VSiSb [P4/nmm, No. 129], molybdenum atom occupying a vanadium lattice site, 1 in 8
functional: MS1
energy of substitution: 0.34 eV

Pb$_{5}$S$_{2}$Te$_{3}$ [C2/m, No. 12], bismuth atom occupying a tellurium lattice site (site 1 of 2), 1 in 9
functional: r2SCAN
energy of substitution: 1.85 eV

A15 PdTi$_{3}$, vanadium atom occupying a titanium lattice site, 1 in 24
functional: r2SCAN
energy of substitution: 0.18 eV

Hf$_{2}$S$_{2}$SeTe [Pm, No. 6], niobium atom occupying a hafnium lattice site (next to 2 S, 2 Se and 2 Te), 1 in 8
functional: rev-vdW-DF2
remark: doubtful
energy of substitution: 1.74 eV